Simulation summary

r2SCAN run on ordered SrZr0.5Ti0.5O3 [Pmm2, no. 25], under 6 GPa pressure finished: a = 4.000 Å, unit-cell parameter b = 7.926 Å, lattice parameter c = 4.043 Å, D_calc = 5.315 g/cm3, mean NN distance = 2.087 Å, distance from strontium to the closest atom in its first coordination shell = 2.690 Å
GFN1-xTB (tight binding) run on tin carbide (SnC7) [Cm, no. 8] (remark: doubtful: it relaxed to a cell whose proportions differ from the given one's by over 8%) finished: θD from the mean sound velocity = 650.9 K